Mg₆Ir₂B (magnesium iridium boride) (Pmm2, no. 25) by r2SCAN -> E_form -0.3 eV per atom